Calculated properties

[r2SCAN+rVV10] rhombohedral NdNaSe₂ [R-3m, #166]: mean phonon frequency (Na) = 141 cm-1, mean phonon frequency (Nd) = 108 cm-1, mean phonon frequency (Se) = 130 cm-1
[r2SCAN] rhombohedral silver indium selenide [R-3m, #166]: vibrational free energy (50 K) = 17 meV/atom, vibrational free energy (100 K) = 10 meV/atom, vibrational free energy (200 K) = -20 meV/atom, vibrational free energy (298 K) = -62 meV/atom, vibrational free energy (600 K) = -235 meV/atom, vibrational free energy (1000 K) = -525 meV/atom
[r2SCAN+U] monoclinic VTiLa₂O₆ [P2₁/c, #14]: vibrational free energy (50 K) = 59 meV/atom, vibrational free energy (100 K) = 57 meV/atom, vibrational free energy (200 K) = 47 meV/atom, vibrational free energy (298 K) = 29 meV/atom, vibrational free energy (600 K) = -63 meV/atom, vibrational free energy (1000 K) = -242 meV/atom
[r2SCAN+rVV10] orthorhombic MnK₂Se₂ [Ibam, #72]: energy above hull = 0.0 meV/atom, cohesive energy = 3.43 eV/atom, density = 3.29 g/cm³
[r2SCAN] orthorhombic WYN₃ [Ama2, #40] (remark: signs depend on the cell's orientation): second-harmonic coefficient (d32) = 14.8 pm/V, second-harmonic coefficient (d31) = 7.48 pm/V, second-harmonic coefficient (d33) = 0.05 pm/V
[r2SCAN] orthorhombic Ti₂CaSrO₆ [Pmc2₁, #26]: refractive indices for light polarised (along a) = 2.350, refractive indices for light polarised (along b) = 2.341, refractive indices for light polarised (along c) = 2.308
[r2SCAN] Hf3AlN [Cmcm]: resistivity at 300 K (a) = 15 μΩ cm, resistivity at 300 K (b) = 120 μΩ cm, resistivity at 300 K (c) = 40 μΩ cm
[r2SCAN] SrNbF7 [P21/m], at 300 K: lattice thermal conductivity = 1.2 W/(m K), isotopically pure lattice thermal conductivity = 1.2 W/(m K), lattice thermal conductivity in 100 nm grains = 1.1 W/(m K), lattice thermal diffusivity = 0.45 mm²/s, isochoric heat capacity = 2.62 MJ/(m³ K), heat capacity weighted anharmonic linewidth percent of frequency = 5.4